{"formula": "Sr2Pb4Te3Se3", "sg": "C2/m, No. 12", "xc": "mBEEF", "average electron effective mass [m0]": 0.19}
{"formula": "TaVP2O10", "sg": "P4mm, No. 99", "xc": "vdW-DF3-opt2", "average electron effective mass [m0]": 1.63}
{"formula": "CdSnHg2Se4", "sg": "Pmn21, No. 31", "xc": "r²SCAN+SOC", "average electron effective mass [m0]": 0.39}
{"formula": "Bi4Se3O4", "sg": "Amm2, No. 38", "xc": "r2SCAN", "average electron effective mass [m0]": 0.44}
{"formula": "Pb6Te3SeBr4", "sg": "P1, No. 1", "xc": "r2SCAN", "average electron effective mass [m0]": 0.29}
{"formula": "Fr3KCl4", "sg": "Cmmm", "xc": "MS0", "average electron effective mass [m0]": 0.40}
{"formula": "SrLaBiZrO6", "sg": "R3", "xc": "r2SCAN", "remark": "doubtful: two programs disagree under PBEsol", "average electron effective mass [m0]": 0.96}
{"formula": "Mg2Cd4SeS4Te", "sg": "Cm, No. 8", "xc": "PBEsol", "average electron effective mass [m0]": 0.13}
{"formula": "Al5NAs4", "sg": "Cm, No. 8", "xc": "vdW-DF3-opt2", "average electron effective mass [m0]": 0.12}
{"formula": "ZnCdN12", "sg": "P1, No. 1", "xc": "PBEsol", "average electron effective mass [m0]": 1.15}
{"formula": "CuSe2Cl", "sg": "P21/c", "case": "sheet, 5 layers", "xc": "r²SCAN+D3(BJ)", "average electron effective mass [m0]": 0.91}
{"formula": "CuCdHgAlSe4", "sg": "I-4, No. 82", "xc": "r2SCAN", "average electron effective mass [m0]": 0.07}
{"formula": "NaCa3Bi2H", "sg": "Immm, No. 71", "xc": "PBEsol", "average electron effective mass [m0]": 0.54}
{"formula": "Ba2PbF6", "sg": "Immm, No. 71", "xc": "r2SCAN", "average electron effective mass [m0]": 0.93}
{"formula": "CdZn2Te3", "sg": "Cmc21, No. 36", "xc": "HSE06", "average electron effective mass [m0]": 0.11}
{"formula": "GeO", "sg": "Imm2, No. 44", "case": "two-dimensional crystal, layer count 1", "xc": "rVV10", "average electron effective mass [m0]": 0.66}
{"formula": "Cd2Zn3Hg3S6Se2", "sg": "P1, No. 1", "xc": "PBEsol", "average electron effective mass [m0]": 0.06}
{"formula": "RbAu2PSe4", "sg": "I222, No. 23", "xc": "GAM", "average electron effective mass [m0]": 0.33}
{"formula": "PbGe2Br6", "sg": "C2/m, No. 12", "case": "two-dimensional crystal, 3-layer-thick film", "xc": "r2SCAN", "average electron effective mass [m0]": 0.31}
{"formula": "Sr2MoW3S12", "sg": "C2, No. 5", "xc": "PBEsol", "average electron effective mass [m0]": 0.45}
{"formula": "AcCdPO", "sg": "P4/nmm, No. 129", "xc": "PBEsol", "average electron effective mass [m0]": 0.28}
{"formula": "Mo2SeTe3", "sg": "P2/m, No. 10", "case": "two-dimensional crystal, layer count 1", "xc": "rVV10", "average electron effective mass [m0]": 0.66}
{"formula": "K2LaO6At", "sg": "Fm-3m", "xc": "TASK", "average electron effective mass [m0]": 0.42}
{"formula": "K2Cd2F2Br3Cl", "sg": "Pm, No. 6", "xc": "PBEsol", "average electron effective mass [m0]": 0.42}
{"formula": "KLiNb2O6", "sg": "R3, No. 146", "xc": "r2SCAN", "remark": "doubtful", "average electron effective mass [m0]": 2.19}
{"formula": "ZnCd4S4Se", "sg": "P1, No. 1", "xc": "r2SCAN", "average electron effective mass [m0]": 0.15}
{"formula": "NaH3O2", "sg": "Pbca, No. 61", "case": "two-dimensional crystal, layer count 1", "xc": "HSE06+D3", "average electron effective mass [m0]": 0.75}
{"formula": "Ga4Se3S", "sg": "C2/m", "case": "sheet, 1 layer", "xc": "HISS+SOC", "average electron effective mass [m0]": 0.36}
{"formula": "Rb3TaSe3Te", "sg": "Cmc21, No. 36", "xc": "PBEsol", "average electron effective mass [m0]": 1.00}
{"formula": "Ni6ZnCdO14", "sg": "R3, No. 146", "xc": "PBEsol", "remark": "doubtful", "average electron effective mass [m0]": 2.52}
{"formula": "Sn3SiGe2N8", "sg": "Cm, No. 8", "xc": "rev-vdW-DF2", "average electron effective mass [m0]": 0.17}
{"formula": "Sn2PtSe6", "sg": "R-3, No. 148", "case": "two-dimensional crystal, layer count 1", "xc": "r²SCAN+rVV10", "remark": "doubtful: two programs disagree under rev-vdW-DF2", "average electron effective mass [m0]": 0.62}